DFT results

Q: What does r2SCAN give for Al self-diffusion along the Σ5 (210)[001] symmetric tilt grain boundary in fcc Al (remark: this method missed its lab check)?
A: The migration barrier of the Al vacancy (along [001]) is 0.37 eV, the migration barrier of the Al vacancy (along [1-20]) is 0.37 eV and the migration barrier of the Al self-interstitial (along [001]) is 0.38 eV.